Calculated properties

BHBr(ads) → BBr(ads) + H(ads) on the Mo(321) surface by r²SCAN+rVV10//rev-vdW-DF2 (remark: not checked against measurements) → reaction energy (each species adsorbed separately) -0.84 eV
CHOH* → CH* + OH* on Ru(0001) by RPBE//rev-vdW-DF2 (remark: not checked against measurements) → reaction energy (each species adsorbed separately) -1.09 eV